DFT results

hexagonal Pt2Si3 (P63/mmc, #194) | SOGGA | DOS within ~0.4 eV of EF 0.276 states/eV per atom
trigonal Ta5Al3C (P-31m, #162) | PBEsol | DOS within ~0.4 eV of EF 0.420 states/eV per atom
monoclinic MnAuSe4 (P2/m, #10), Br-on-Se substitution (next to 2 Au and 1 Mn), with 6.25% bromine | r2SCAN | DOS within ~0.4 eV of EF 0.407 states/eV per atom | electron spin polarization in an energy window around EF -3.08 % | net spin magnetisation per cell 10.12 μ_B | highest spin moment of any atom 3.127 μ_B
NbMoAg2Al4 (Pmm2), neutral Al vacancy (site 1 of 4), 32-atom cell | HSE06 | DOS within ~0.4 eV of EF 0.567 states/eV per atom
tetragonal YZrBi (I4/mmm, #139), Sb-on-Bi substitution, sublattice concentration 1/10 | PBEsol | DOS within ~0.4 eV of EF 0.916 states/eV per atom
D022 TaAl3 (I4/mmm), Zr substituting for Ta, 11.1% Zr | OFR2 | DOS within ~0.4 eV of EF 0.199 states/eV per atom
monoclinic Sr10Si10O (C2/m, #12), neutral vacant Si site (6-fold site), 42 atoms/cell | HSEsol | DOS within ~0.4 eV of EF 0.233 states/eV per atom
Ag2Zn2Sn (P4/mbm), Li substituting for Zn, 1 in 12 | r2SCAN | DOS within ~0.4 eV of EF 0.273 states/eV per atom